clean AlN(10-10), surface Al atom (bonded to 4 N; level with the adsorbate-free surface's top heavy atom) beside reacted F2 (split into 2 × F (on Al)), surface coverage 1.08 nm⁻² by PBEsol ΔSCF on r²SCAN+rVV10 geometries (remark: its lab check passed, but had no case like this; other products may be lower) → Al 2p3/2 BE shift from the substrate signal 0.31 eV
hydroxylated alpha-phase Al2O3 (0001) with 15.3 × 10¹⁴ bridging OH groups per cm², Al atom (in AlBr2; bonded to 2 Br, and to 3 O of the surface) of the adsorbed product of the step O-H* + AlBr3 → O-AlBr2* + HBr, surface coverage 0.73 nm⁻² by HSE06 ΔSCF on r²SCAN+rVV10 geometries (remark: its lab check passed, but had no case like this; the product may have lower forms) → Al 2p3/2 BE shift from the substrate signal 1.17 eV